Calculated properties

With r²SCAN, we obtain for Sc4Pt3Cu in No. 166 an elastic shear modulus of 46.2 GPa, a Young's modulus of elasticity of 124 GPa, a transverse contraction ratio of 0.35, a calculated density of 9.82 g/cm³, a bulk modulus of elasticity of 135 GPa and a universal anisotropy index (5G_V/GR + KV/KR − 6) of 0.17. With r²SCAN, we obtain for Ca3Si4P6 in No. 11 a distance between the nearest silicon and phosphorus atoms of 2.22 Å and a distance between the nearest calcium and phosphorus atoms of 2.85 Å. With r²SCAN, we obtain for Y3Ir2Ag in No. 123 an unscreened plasma energy of the conduction electrons of 4.61 eV, a smallest principal Drude plasma energy ħω_p of 4.39 eV, a lowest plasmon frequency of 11.35 eV, a plasmonic quality factor −ε1/ε2 at 633 nm of 0.63, a solar absorptance of an opaque sample of 39 % and a visible light transmittance of a 10 nm film of 45 %. Calculations on MgFe3Ru3P4 in P-6m2 with r²SCAN yield an average net Bader charge per Mg atom of 1.67 e, an average net Bader charge per Fe atom of 0.37 e, an average net Bader charge per Ru atom of 0.04 e and an average net Bader charge per P atom of -0.72 e. Calculations on Ba5Sb2O2 in No. 123 with r2SCAN+rVV10 yield an average net Bader charge per Ba atom of 1.35 e, an average net Bader charge per Sb atom of -1.89 e and an average net Bader charge per O atom of -1.48 e. Calculations on Cs3AgO2 in Pnnm with r2SCAN+rVV10 shifted to the HSE06 gap yield a refractive index for 589 nm light polarised parallel to the a-axis of 1.99, a nb(589 nm) of 2.02 and an index of refraction along c at a wavelength of 589 nm of 2.01. With r2SCAN+rVV10 shifted to the HSE06 gap, we obtain for C18H18CoN4O6 in No. 2 a refractive index at 589 nm nearly normal to the bc plane of 1.59, a n(589 nm) at 20° from c of 1.80 and a n (λ = 589 nm, E at 10° to b) of 1.91. Calculations on CaY3Au4 in No. 166 with r²SCAN yield a B0 of 83 GPa. Calculations on FrRbNaSb in No. 164 with r2SCAN+rVV10 yield an energy separation ΔE to the next valence band of 0.00 eV. Calculations on La5Mg2Ru3 in No. 199 with r²SCAN yield a small-sphere absorption in water over the 400–700 nm range of 12 μm²/μm³ and a small-sphere absorption in water over the 700–1350 nm range of 4.1 μm²/μm³. Calculations on Ba2CaPbF8 in No. 139 with r²SCAN yield an energy separation ΔE to the next valence band of 1.19 eV. Calculations on RbK2PuO5 in Immm with r²SCAN yield a CBM effective mass of 5.70 m0. Calculations on Sc4CTe2Se in P2/m with r²SCAN yield a tellurium 5p occupation number per atom of 4.7, an occupied Te 5p band centre relative to EF of -3.59 eV, a selenium 4p occupation number per atom of 4.7 and an occupied Se 4p band centre relative to EF of -4.98 eV. With r²SCAN, we obtain for HfMnGa in No. 194 an electric field gradient Vzz at Hf of -21.0 ×10²¹ V/m², an asymmetry parameter η of the Hf EFG tensor of 0.15, a Hf NQCC (absolute value) of 1711 MHz, a max. NQR freq. (Hf) of 366 MHz, an electric field gradient Vzz at Mn of 7.00 ×10²¹ V/m² and an asymmetry parameter η of the Mn EFG tensor of 0.03. With r²SCAN, we obtain for Ca8NiN2 in No. 12 a net magnetic moment μ of 0.0 μB/atom. Calculations on CsPaOBr4 in No. 12 with r2SCAN+rVV10 yield a cesium 5p occupation number per atom of 6.0, a barycentre of the filled part of the Cs 5p band referenced to the valence band edge Ev of -6.59 eV, a protactinium 6d occupation number per atom of 1.8, a barycentre of the filled part of the Pa 6d band referenced to the valence band edge Ev of -2.58 eV, a protactinium 5f occupation number per atom of 1.5 and a barycentre of the filled part of the Pa 5f band referenced to the valence band edge Ev of -1.66 eV. With r²SCAN, we obtain for NiRhSi in No. 129 a nickel 3d occupation number per atom of 8.9, an occupied Ni 3d band centre relative to EF of -2.16 eV, a rhodium 4d occupation number per atom of 8.5, an occupied Rh 4d band centre relative to EF of -2.58 eV, a silicon 3p occupation number per atom of 2.8 and an occupied Si 3p band centre relative to EF of -4.51 eV. Calculations on C26H34N8NiO6S2 in No. 2 with r2SCAN+rVV10 shifted to the HSE06 gap yield a computed offset of the absorption onset above the band gap of 0.04 eV, a direct absorption edge (α = 10 μm⁻¹) of 3.19 eV, an α_direct at λ = 589 nm of 0.00 per μm and an ideal solar conversion efficiency of a 0.5 micron thick PV cell without phonon-assisted absorption of 5.0 %. With r²SCAN, we obtain for La6YAl in No. 123 a lanthanum 5d occupation number per atom of 2.3, an occupied La 5d band centre relative to EF of -0.96 eV, a lanthanum 4f occupation number per atom of 0.1, an occupied La 4f band centre relative to EF of -0.63 eV, an yttrium 4d occupation number per atom of 1.8 and an occupied Y 4d band centre relative to EF of -0.77 eV. With r²SCAN, we obtain for BiCu3Se4 in Pmn21 a distance between the nearest copper and selenium atoms of 2.37 Å and a distance between the nearest bismuth and selenium atoms of 2.76 Å. With r²SCAN, we obtain for Sc3RhIr2 in No. 123 a distance between the nearest scandium and iridium atoms of 2.78 Å and a distance between the nearest scandium and rhodium atoms of 2.78 Å. With r²SCAN, we obtain for RbNa2H3 in Immm an electron density-of-states effective mass of 1.5 m0, a conduction-band effective DOS at room temperature of 4.5e+19 per cm³, a spacing of the two lowest CBs of 1.73 eV, a hole mass of 2.0 m0, a DOS effective mass m*_DOS (holes) of 2.7 m0 and a Nv at room temperature of 1.1e+20 per cm³. With r²SCAN, we obtain for IrPd7Pt4 in No. 164 an iridium 5d occupation number per atom of 7.8, an occupied Ir 5d band centre relative to EF of -3.43 eV, a palladium 4d occupation number per atom of 9.2, an occupied Pd 4d band centre relative to EF of -2.73 eV, a platinum 5d occupation number per atom of 8.9 and an occupied Pt 5d band centre relative to EF of -3.27 eV. Calculations on Cu2AsTe4 in No. 111 with r2SCAN+rVV10 yield an elastic constant C11 of 58.1 GPa, an elastic constant C12 of 33.0 GPa, an elastic constant C13 of 38.2 GPa, an elastic constant C33 of 52.3 GPa, an elastic constant C44 of 20.0 GPa and an elastic constant C66 of 17.4 GPa.